DFT results

## amorphous InGaZnO_x (In/Ga/Zn molar ratio 10/1/1), In atom (bonded to 5 O; 3.65 Å from the defect) at an O vacancy with one H 2.6 Å away (charge -1; as H on metal; the missing O was bonded to 3 In; the metals nearest to the vacant site are In at 1.9 Å, In at 2.2 Å, In at 2.3 Å, In at 2.9 Å and Zn at 3.2 Å)
HSE06 on r2SCAN geometries results
remark: such values missed their lab check, which had only other elements; a learned potential made the glass; it may ionize in a larger cell; metals trap two of the electrons, and in HSE06 such forms are almost never as stable as charge +1
C_Q(¹¹⁵In): -154 MHz

## monoclinic hafnium(IV) oxide (space group P21/c), Sn on the Hf site next to Ta on the Hf site (Sn_Hf–Ta_Hf), net spin 0 μB at charge -1 and 1 μB at charge -2, in a metastable form at charge -1
HISS results
remark: this method missed its lab check
charge-state transition level (−/2−) referenced to the VBM: 5.47 eV
charge-state transition level (−/2−) under the CBM: 1.11 eV